GaRhFeZr (F$\bar{4}$3m) (external pressure of 12 GPa) was studied in PBEsol, where its density of states N(E) averaged over approximately E$_{F}$ ± 0.2 eV equals 0.140 states/eV per atom.

Within BEEF-vdW, BaSrCuAs2 (Cmc21) (+1.5% shear strain between [001] and [010]) (remark: doubtful: it relaxed to a cell whose proportions differ from the given one's by over 8%) is found to have a density of states N(E) averaged over approximately E$_{F}$ ± 0.2 eV of 0.667 states/eV per atom, an E(ε) − E(0) of 0.345 meV atom⁻¹ and a shear stress σ$_{s}$ of 0.242 GPa.

RuIr3 (P-6m2) was studied in PBEsol, where its density of states N(E) averaged over approximately E$_{F}$ ± 0.2 eV equals 1.049 states/eV per atom and its mean Fermi speed equals 4.995 10⁵ m/s.

Within r2SCAN, Ir$_{2}$Nb$_{3}$Zr$_{3}$ (Pmm2) is found to have a density of states N(E) averaged over approximately E$_{F}$ ± 0.2 eV of 0.810 states/eV per atom.

ScZr2MgN (P4/mmm) (+2.4% biaxial strain in the (001) plane, other dimensions held) was studied in rSCAN, where its density of states N(E) averaged over approximately E$_{F}$ ± 0.2 eV equals 0.479 states/eV per atom, its E(ε) − E(0) equals 19.25 meV atom⁻¹ and its half-trace of the in-plane stress tensor (compression negative) equals 6.761 GPa.

Within PBEsol, Mo2Rh3Ag3 (Amm2) is found to have a density of states N(E) averaged over approximately E$_{F}$ ± 0.2 eV of 0.898 states/eV per atom, a Hill shear modulus of 71.92 GPa, a Hill Young's modulus E$_{H}$ of 192.4 GPa, a Voigt-Reuss-Hill Poisson ratio ν$_{VRH}$ of 0.338, an aggregate compressional wave velocity V$_{P}$ of 5.070 km s⁻¹ and a transverse wave speed c$_{T}$ in a polycrystalline solid of 2.509 km s⁻¹.

Within MN15-L, ordered Sn$_{0.25}$Ge$_{0.75}$ (P$\bar{4}$m2) (ε$_{biax}$ = -0.5% in the (001) plane) is found to have a density of states N(E) averaged over approximately E$_{F}$ ± 0.2 eV of 0.015 states/eV per atom.

Pt$_{5}$Mg (Cmmm) (ε_[100] = -0.75%, uniaxial) was studied in HISS, where its density of states N(E) averaged over approximately E$_{F}$ ± 0.2 eV equals 0.465 states/eV per atom.

Within vdW-DF2, WTaGe (P4/nmm) is found to have a density of states N(E) averaged over approximately E$_{F}$ ± 0.2 eV of 0.685 states/eV per atom.

TiO (P-62m) was studied in HISS, where its density of states N(E) averaged over approximately E$_{F}$ ± 0.2 eV equals 0.051 states/eV per atom.

WNbB$_{2}$ (Amm2) was studied in PBEsol, where its density of states N(E) averaged over approximately E$_{F}$ ± 0.2 eV equals 0.367 states/eV per atom, its mean Fermi speed equals 5.939 10⁵ m/s, its direction-averaged Drude plasma frequency equals 6.186 eV and its orientation-averaged ρλ product equals 8.960 10⁻¹⁶ Ω m².

ScYInGa (P4mm) (on the lattice of LaYInGa) was studied in PBEsol, where its density of states N(E) averaged over approximately E$_{F}$ ± 0.2 eV equals 0.679 states/eV per atom, its mean Fermi speed equals 3.808 10⁵ m/s, its direction-averaged Drude plasma frequency equals 3.928 eV, its bare in-plane plasma frequency ω$_{p}$,ab equals 4.031 eV, its c-axis unscreened plasma energy equals 3.713 eV and its orientation-averaged ρλ product equals 15.89 10⁻¹⁶ Ω m².

Al$_{2}$AuPt$_{2}$Ru (P$\bar{4}$m2) (lattice fixed to that of RuPt$_{2}$CuAl$_{2}$) was studied in optB86b-vdW, where its density of states N(E) averaged over approximately E$_{F}$ ± 0.2 eV equals 0.642 states/eV per atom.

CuBaP (P6$_{3}$/mmc) was studied in vdW-DF3-opt2, where its density of states N(E) averaged over approximately E$_{F}$ ± 0.2 eV equals 0.163 states/eV per atom.

Al$_{2}$Pt$_{4}$TiY (P$\bar{6}$m2) (lattice fixed to that of YScPt$_{4}$Al$_{2}$) was studied in v2-sregTM, where its density of states N(E) averaged over approximately E$_{F}$ ± 0.2 eV equals 0.650 states/eV per atom.

Within r2SCAN, CuRhMg$_{4}$ (I422) ([110], [001] shear strain component = +6.75%) is found to have a density of states N(E) averaged over approximately E$_{F}$ ± 0.2 eV of 0.252 states/eV per atom, an E(ε) − E(0) of 9.602 meV atom⁻¹ and a shear stress σ$_{s}$ of 2.527 GPa.

Within HSE06, Ba2SrRuSe6 (R-3) is found to have a density of states N(E) averaged over approximately E$_{F}$ ± 0.2 eV of 0.410 states/eV per atom, a spin polarisation in the vicinity of the Fermi level of -80.16 % and a max. atomic spin moment m$_{s}$ of 1.817 μ_B.

1T-molybdenum ditelluride (P$\bar{3}$m1) was studied in rVV10+SOC, where its density of states N(E) averaged over approximately E$_{F}$ ± 0.2 eV equals 0.468 states/eV per atom.

Al$_{2}$Cu$_{3}$Ni (Cmmm) was studied in r2SCAN+rVV10, where its density of states N(E) averaged over approximately E$_{F}$ ± 0.2 eV equals 0.354 states/eV per atom.

Li2Ni3Si (R-3m) was studied in PBEsol, where its density of states N(E) averaged over approximately E$_{F}$ ± 0.2 eV equals 0.459 states/eV per atom, its Hill shear modulus equals 66.50 GPa, its Hill Young's modulus E$_{H}$ equals 168.7 GPa, its elastic tensor component C$_{11}$ equals 210.4 GPa, its elastic tensor component C$_{12}$ equals 71.55 GPa and its elastic tensor component C$_{13}$ equals 73.73 GPa.

Within optPBE-vdW, LaGeAl (P6$_{3}$/mmc) (remark: doubtful) is found to have a density of states N(E) averaged over approximately E$_{F}$ ± 0.2 eV of 0.317 states/eV per atom.

PtTa$_{5}$ (C2/m) (ε$_{biax}$ = -0.75% in the (100) plane) was studied in N12, where its density of states N(E) averaged over approximately E$_{F}$ ± 0.2 eV equals 0.657 states/eV per atom, its E(ε) − E(0) equals 2.075 meV atom⁻¹ and its half-trace of the in-plane stress tensor (compression negative) equals -2.417 GPa.

HfTaCN (R3m) was studied in HSE06, where its density of states N(E) averaged over approximately E$_{F}$ ± 0.2 eV equals 0.246 states/eV per atom and its mean Fermi speed equals 8.822 10⁵ m/s.

Hf2AlC MAX phase (P63/mmc) was studied in AM05, where its density of states N(E) averaged over approximately E$_{F}$ ± 0.2 eV equals 0.279 states/eV per atom.

SnIn$_{2}$Rh$_{2}$ (P$\bar{3}$m1) (ε$_{biax}$ = +1.5% in the (0001) plane) was studied in optB86b-vdW, where its density of states N(E) averaged over approximately E$_{F}$ ± 0.2 eV equals 0.491 states/eV per atom, its E(ε) − E(0) equals 5.780 meV atom⁻¹ and its half-trace of the in-plane stress tensor (compression negative) equals 3.243 GPa.

NbHf$_{3}$N$_{4}$ (Pmm2) was studied in LDA (VWN), where its density of states N(E) averaged over approximately E$_{F}$ ± 0.2 eV equals 0.587 states/eV per atom.

GaIn$_{2}$Zr (I4/mmm) was studied in OFR2, where its density of states N(E) averaged over approximately E$_{F}$ ± 0.2 eV equals 0.293 states/eV per atom and its mean Fermi speed equals 7.459 10⁵ m/s.

Within r2SCAN, Ni$_{4}$Pt$_{3}$Co (P4/mmm) is found to have a density of states N(E) averaged over approximately E$_{F}$ ± 0.2 eV of 1.074 states/eV per atom, a spin polarisation in the vicinity of the Fermi level of -66.22 %, a Hill shear modulus of 89.73 GPa, a Hill Young's modulus E$_{H}$ of 238.2 GPa, an elastic tensor component C$_{11}$ of 353.1 GPa and an elastic tensor component C$_{12}$ of 154.4 GPa.

Within HSE06, bcc molybdenum is found to have a density of states N(E) averaged over approximately E$_{F}$ ± 0.2 eV of 0.444 states/eV per atom and a mean Fermi speed of 9.640 10⁵ m/s.

Within HLE17, Zn$_{2}$Au$_{2}$Pd (R$\bar{3}$m) (biaxially strained by -1.5% in the (0001) plane, cell otherwise fixed) is found to have a density of states N(E) averaged over approximately E$_{F}$ ± 0.2 eV of 0.230 states/eV per atom.

Within HSE06, Cu$_{2}$Te$_{2}$S (C2/m) (ε$_{biax}$ = +3% in the (001) plane) is found to have a density of states N(E) averaged over approximately E$_{F}$ ± 0.2 eV of 0.292 states/eV per atom, an E(ε) − E(0) of 5.933 meV atom⁻¹ and a half-trace of the in-plane stress tensor (compression negative) of 1.215 GPa.

Within r2SCAN, NbVN2 (Imm2) is found to have a density of states N(E) averaged over approximately E$_{F}$ ± 0.2 eV of 0.119 states/eV per atom.